r2SCAN run on O vacancy in the near-interface region of crystalline monoclinic ZrO₂(001) on amorphous SiO₂, at a depth of 3.5 Å in amorphous SiO₂ from interface 2, 2-fold coordinated by Si (remark: one site in one model; a nearby site is lower; a lower state of another sort isn't counted; includes a wider rearrangement of the stack; the same calculation in HSE06 missed its lab check) finished: effective correlation energy U (charge +1) = -1.79 eV
r2SCAN run on In monovacancy near the interface of Al₂O₃-capped, As-terminated In₀.₅Ga₀.₅As(001), interface 2 (lower, As-terminated In₀.₅Ga₀.₅As (001) vs Al₂O₃), 5.4 Å into In₀.₅Ga₀.₅As, site with 4 As bonds (remark: one site in one model; the defect moves or rebonds away from this site; the same calculation in HSE06 missed its lab check) finished: effective correlation energy U (charge +2) = -0.03 eV, effective correlation energy U (charge +1) = 0.41 eV, effective correlation energy U (charge 0) = -0.23 eV
TASK run on V_As near the interface of coherently strained Al₀.₂₅Ga₀.₇₅As on GaAs(001), 5.0 Å from interface 1 on the Al₀.₂₅Ga₀.₇₅As side, at a site with 1 Al and 3 Ga nearest neighbours (remark: one site in one model; the defect moves or rebonds away from this site; includes a wider rearrangement of the stack; not converged with the cell's size; the same calculation in HSE06 missed its lab check) finished: effective correlation energy U (charge -2) = -0.36 eV
HISS run on Ga dangling bond back-bonded to three N atoms near the Si₃N₄/GaN(1-100) interface, z = 0.6 Å into GaN, with z = 0 at interface 1 (remark: one site in one model; the same calculation in HSE06 failed its lab check on Si and SiC) finished: effective correlation energy U (charge 0) = 0.72 eV
HSE06 run on O-vacancy defect near the interface between HfO₂ and GaN(0001), 1.9 Å deep in a-HfO₂ on N-face GaN (000-1), interface 2, 2 Hf neighbours (remark: one site in one model; this method missed its lab check) finished: effective correlation energy U (charge 0) = 0.09 eV, effective correlation energy U (charge -1) = 0.39 eV
HSE06 run on a P vacancy near the interface of pseudomorphic In0.5Ga0.5P on GaAs(001), 0.7 Å into the In0.5Ga0.5P from interface 1, at a site bonded to 3 Ga + 1 In (remark: one site in one model; includes a wider rearrangement of the stack; not converged with the cell's size; this method missed its lab check) finished: effective correlation energy U (charge -2) = -0.03 eV
HISS run on interstitial H near the interface of Hf₀.₅Zr₀.₅O₂/SiO₂ on Si(001), 3.1 Å into the amorphous Hf0.5Zr0.5O2 from interface 2, the first interface of SiO2 with Hf0.5Zr0.5O2, bonded to 1 O at charge +1, bonded to 2 Hf + 1 Zr at charge -1 (remark: one site in one model; the H stays a proton, with its electrons on the stack's own atoms; the same calculation in HSE06 missed its lab check) finished: effective correlation energy U (charge 0) = -0.77 eV
HSE06 run on B_C near the interface of SiO₂ with the polar (0001) and (000-1) faces of 4H-SiC, interface 1: SiO₂ on Si-face 4H-SiC(0001), depth in SiC: 1.3 Å, nearest neighbors of site: 4 Si (remark: one site in one model; includes a wider rearrangement of the stack; this method missed its lab check) finished: effective correlation energy U (charge 0) = 1.51 eV
HSE06 run on interstitial O near the interface of orthorhombic Hf0.5Zr0.5O2(100) on amorphous SiO2, 1.3 Å into the amorphous SiO2 from interface 1, bonded to 1 O + 1 Si at charge 0, bonded to 1 Hf + 1 Si at charge -2 (remark: one site in one model; this method missed its lab check) finished: effective correlation energy U (charge -1) = -1.28 eV
HISS run on near-interfacial silicon vacancy in a SiO₂/Si₀.₇₅Ge₀.₂₅ heterostructure ((001) orientation, Si₀.₇₅Ge₀.₂₅ strained in plane to match silicon), 2.2 Å from interface 1 on the Si₀.₇₅Ge₀.₂₅ side, at a site with 1 Ge and 3 Si nearest neighbours (remark: one site in one model; includes a wider rearrangement of the stack; the carrier is trapped on other atoms nearby; its rebonding leaves an atom further out short of a bond; not converged with the cell's size; the same calculation in HSE06 missed its lab check) finished: effective correlation energy U (charge -1) = 0.22 eV
TASK run on interstitial H atom in the vicinity of the a-La₂O₃/a-SiO₂ interface, d = 4.2 Å from interface 1 into a-SiO₂, bonding: 1 O (q = +1), 1 Si (q = -1) (remark: one site in one model; not converged with the cell's size; its depth differs with its charge; the same calculation in HSE06 missed its lab check) finished: effective correlation energy U (charge 0) = -1.82 eV
HSE06 run on O-vacancy defect near the interface between SiO₂ and GaN(1-100), at a depth of 4.5 Å in amorphous SiO₂ from interface 1, 2-fold coordinated by Si (remark: one site in one model; not converged with the cell's size; this method missed its lab check) finished: effective correlation energy U (charge +1) = -1.10 eV
r2SCAN run on near-interfacial V_Si center in a Si₃N₄-on-Si(001) stack, 3.8 Å from interface 1 into the Si, bonded to 4 Si atoms (remark: one site in one model; the defect moves or rebonds away from this site; includes a wider rearrangement of the stack; the carrier is trapped on other atoms nearby; not converged with the cell's size; the same calculation in HSE06 missed its lab check) finished: effective correlation energy U (charge +1) = -0.03 eV
HISS run on interstitial H atom near the interface of a HfSiO₄ layer on Si(001), a-HfSiO₄, 0.2 Å from interface 2 (bottom Si(001) face against HfSiO₄), 1 O neighbours for q = +1, 1 Si neighbours for q = -1 (remark: one site in one model; its depth differs with its charge; the same calculation in HSE06 missed its lab check) finished: effective correlation energy U (charge 0) = 0.34 eV
r2SCAN run on missing As atom near the Al₂O₃/GaAs(001) interface, As-terminated on the GaAs side, 3.6 Å into the GaAs from interface 1, the upper As-terminated (001) face of GaAs against Al2O3, at a site bonded to 4 Ga (remark: one site in one model; includes a wider rearrangement of the stack; the defect moves or rebonds away from this site; the same calculation in HSE06 missed its lab check) finished: effective correlation energy U (charge +2) = -0.66 eV, effective correlation energy U (charge +1) = 1.11 eV
TASK run on interstitially incorporated C close to where the Al₂O₃ film meets the 4H-SiC(0001) substrate, interface 1, 4H-SiC(0001) (Si face) against a-Al₂O₃, site 3.1 Å into the Al₂O₃, nearest neighbours 1 Al + 2 O for charge +2 and 4 Al for charge -4 (remark: one site in one model; its depth differs with its charge; the same calculation in HSE06 missed its lab check) finished: effective correlation energy U (charge +1) = -0.29 eV, effective correlation energy U (charge 0) = 1.07 eV
r2SCAN run on interstitial H defect near the a-Al₂O₃/β-Ga₂O₃ interface with (-201) orientation, 0.2 Å into the β-Ga2O3 from interface 1, bonded to 1 O at charge +1, bonded to 3 Al at charge -1 (remark: one site in one model; the same calculation in HSE06 missed its lab check) finished: effective correlation energy U (charge 0) = -2.87 eV
HISS run on O at an interstitial site in a-Ga₂O₃, site hosting a peroxide (O–O) dimer at q = 0, O neighbours Ga at 2.14 and 2.16 Å, partner O neighbours Ga at 1.84 Å (remark: a learned potential made the glass; not checked against measurements, and a related check on crystals missed; a single hole may be bound too weakly; one site in one model; a lower form of another sort isn't counted) finished: effective correlation energy U = -1.36 eV
r2SCAN run on Si on Hf's site near the interface of monoclinic HfO2(001) on amorphous SiO2, 5.8 Å into the monoclinic HfO2 from interface 1, at a site bonded to 7 O (remark: one site in one model; the same calculation in HSE06 missed its lab check) finished: effective correlation energy U (charge -1) = 0.21 eV
HSE06 run on interstitial H atom near the interface of a SiO₂ layer on Si(001), interface 1, 1.2 Å deep in Si, 2 bonded Si neighbours when charged +1, 1 when charged -1 (remark: one site in one model; this method missed its lab check) finished: effective correlation energy U (charge 0) = -0.14 eV
HSE06 run on gallium vacancy near the heterointerface of pseudomorphic Al₀.₂₅Ga₀.₇₅N grown on GaN(0001), 3.6-Å depth in GaN relative to interface 1, (0001) (Ga-polar) GaN face adjoining Al₀.₂₅Ga₀.₇₅N, bonded to 4 N atoms (remark: one site in one model; the defect moves or rebonds away from this site; a broken-symmetry spin state; this method missed its lab check) finished: effective correlation energy U (charge +2) = 0.02 eV, effective correlation energy U (charge +1) = -0.23 eV
HISS run on interstitial H near the Al₂O₃–InP(001) interface (In-terminated InP), 1.7 Å into the InP from interface 2, the lower cation-terminated (001) face of InP against Al2O3, bonded to 1 P at charge +1, bonded to 1 P at charge -1 (remark: one site in one model; its depth differs with its charge; the same calculation in HSE06 missed its lab check) finished: effective correlation energy U (charge 0) = -0.25 eV
HISS run on interstitial O near the interface of amorphous HfO2 on amorphous In2O3, 6.8 Å into the amorphous In2O3 from interface 1, bonded to 1 In + 2 O at charge +2, bonded to 4 In at charge -2 (remark: one site in one model; includes a wider rearrangement of the stack; the defect moves or rebonds away from this site; not converged with the cell's size; its depth differs with its charge; the same calculation in HSE06 missed its lab check) finished: effective correlation energy U (charge 0) = 1.94 eV, effective correlation energy U (charge -1) = -1.69 eV
TASK run on interstitial O atom in the vicinity of the a-HfO₂/a-Al₂O₃ interface, 0.9 Å into the amorphous HfO2 from interface 1, bonded to 1 Hf + 1 O at charge +2, bonded to 2 Al + 1 Hf at charge -2 (remark: one site in one model; includes a wider rearrangement of the stack; not converged with the cell's size; its depth differs with its charge; the same calculation in HSE06 missed its lab check) finished: effective correlation energy U (charge 0) = -0.10 eV, effective correlation energy U (charge -1) = -0.05 eV
TASK run on near-interface In_Hf in an a-HfO₂/a-InGa₃Zn₂O₈ stack, at a depth of 1.4 Å in amorphous HfO₂ from interface 2, 6-fold coordinated by O (remark: one site in one model; involves a charge at which the stack's own anions bond to each other; not converged with the cell's size; the same calculation in HSE06 missed its lab check) finished: effective correlation energy U (charge 0) = -0.06 eV